{"compound": "magnesium cadmium zinc oxide (MgCd2ZnO4)", "space_group": "Pm", "system": "+1% uniaxial deformation along [001]", "method": "PBEsol", "reciprocal of the direction-averaged inverse hole effective mass [m0]": 0.356, "strain energy per atom [meV per atom]": 0.364, "σ_uniaxial (tensile > 0) [GPa]": 0.827}
{"compound": "Si2GeN4", "space_group": "P21/m", "system": "-2% uniaxial deformation along [010]", "method": "PBEsol", "longest Ge–X distance (X = first-shell neighbor) [angstrom]": 1.850, "mean transverse normal strain [%]": 0.392}
{"compound": "V6CN2", "space_group": "P312", "method": "PBEsol", "computed electronic band gap [eV]": 0.0}
{"compound": "tantalum vanadium selenide (TaVSe5)", "space_group": "I4mm", "method": "PBEsol", "net magnetization [μB/atom]": 0.0}